compound, space group, theory, result
Nb2W4Mo3, P-3m1, PET-OMAD-S (machine-learned potential), shear modulus (Hill average) 91.83 GPa; Young's modulus (Hill average) 245.5 GPa; elastic constant C11 369.3 GPa; elastic constant C12 188.4 GPa; elastic constant C13 194.2 GPa; elastic constant C33 363.9 GPa
As1 N3 Nb3 Ta1, No. 25, PET-OMat-S (machine-learned potential), shear modulus (Hill average) 120.7 GPa; Young's modulus (Hill average) 310.2 GPa; Poisson's ratio (Hill average) 0.285; longitudinal speed of sound in a polycrystal 6.545 km/s; transverse speed of sound in a polycrystal 3.588 km/s; elastic Debye temperature 509.6 K
ScLaPt2Al2, P-3m1, SevenNet-l3i5 (machine-learned potential), shear modulus (Hill average) 18.01 GPa; Young's modulus (Hill average) 50.74 GPa; elastic constant C11 148.4 GPa; elastic constant C12 109.3 GPa; elastic constant C13 75.30 GPa; elastic constant C33 86.32 GPa
VRu2Zn intermetallic, No. 123, PET-OMAD-S (machine-learned potential), shear modulus (Hill average) 94.72 GPa; Young's modulus (Hill average) 249.6 GPa; elastic constant C11 368.0 GPa; elastic constant C12 172.4 GPa; elastic constant C13 169.5 GPa; elastic constant C33 301.6 GPa
Hf2P2TeSe, Imm2, PBEsol, shear modulus (Hill average) 80.46 GPa; Young's modulus (Hill average) 195.5 GPa; Poisson's ratio (Hill average) 0.215; longitudinal speed of sound in a polycrystal 4.980 km/s; transverse speed of sound in a polycrystal 3.000 km/s; elastic Debye temperature 367.8 K
BaBi intermetallic, No. 187, PBEsol, shear modulus (Hill average) 13.50 GPa; Young's modulus (Hill average) 34.98 GPa; elastic constant C11 44.95 GPa; elastic constant C12 27.86 GPa; elastic constant C13 14.05 GPa; elastic constant C33 54.80 GPa
SrLaAgGe (strontium lanthanum silver germanide), No. 216, HSE06, shear modulus (Hill average) 26.52 GPa; Young's modulus (Hill average) 67.22 GPa; elastic constant C11 84.70 GPa; elastic constant C12 29.88 GPa; elastic constant C44 25.94 GPa; Poisson's ratio (Hill average) 0.267
As2 Nb1 Si2 Ti1, No. 99, PET-OMat-S (machine-learned potential), shear modulus (Hill average) 87.97 GPa; Young's modulus (Hill average) 217.1 GPa; elastic constant C11 235.8 GPa; elastic constant C12 87.03 GPa; elastic constant C13 78.71 GPa; elastic constant C33 263.6 GPa
Br1 Mg1 Sb1 Se2, No. 12, PBEsol, shear modulus (Hill average) 20.25 GPa; Young's modulus (Hill average) 50.26 GPa; Poisson's ratio (Hill average) 0.241; longitudinal speed of sound in a polycrystal 3.438 km/s; transverse speed of sound in a polycrystal 2.008 km/s
Ir3Li intermetallic, No. 123, SevenNet-l3i5 (machine-learned potential), shear modulus (Hill average) 76.71 GPa; Young's modulus (Hill average) 209.2 GPa; elastic constant C11 458.3 GPa; elastic constant C12 139.8 GPa; elastic constant C13 216.8 GPa; elastic constant C33 277.8 GPa
Mg2Zn5Se7 (magnesium zinc selenide), No. 160, PET-OMat-S (machine-learned potential), shear modulus (Hill average) 22.88 GPa; Young's modulus (Hill average) 59.85 GPa; elastic constant C11 84.89 GPa; elastic constant C12 38.93 GPa; elastic constant C13 30.31 GPa; elastic constant C33 98.89 GPa
Ge1 Na2 Pb1 Te4, No. 121, PET-MAD-S 1.6 (machine-learned potential), shear modulus (Hill average) 4.42 GPa; Young's modulus (Hill average) 12.48 GPa; highest zone-centre vibration of the computed cell 212.3 cm⁻¹; Poisson's ratio (Hill average) 0.411; longitudinal speed of sound in a polycrystal 2.296 km/s; transverse speed of sound in a polycrystal 0.892 km/s